Simulation summary

Crystal	Case	Method	Remark	Lower limit of lg(r_Si3N4/r_SiO2) at 150 °C	Lower limit of lg(r_Si3N4/r_SiO2) at 250 °C	Lower limit of lg(r_Si3N4/r_SiO2) at 350 °C	Upper-bound log10 uptake-rate ratio Si3N4/SiO2 at 150 °C	Upper-bound log10 uptake-rate ratio Si3N4/SiO2 at 250 °C	Upper-bound log10 uptake-rate ratio Si3N4/SiO2 at 350 °C
amorphous Si3N4 with 4.3 NH2/nm² and 4.3 NH/nm² vs amorphous SiO2 with 4.1 OH/nm²	initial uptake of (1-ethyl-1,4-cyclohexadiene)(ethylbenzene)ruthenium with no inhibitor, 10 Pa precursor partial pressure	transition-state theory on optB88-vdW//r2SCAN+rVV10 (no better than guessing on published processes)	r2SCAN+rVV10 missed its lab check on sticking probabilities; first steps on ideal surfaces, not a film's selectivity; one patch of a glass that a learned potential made; the limits are for a further step that takes 1 s or no time; the reference surface relaxed to a lower form; the slab has a lower form; this approach missed its lab check on selectivity; uptake on Si3N4 is rough; uptake on SiO2 is rough	-17.3	-14.5	-12.1	-10.7	-6.1	-4.1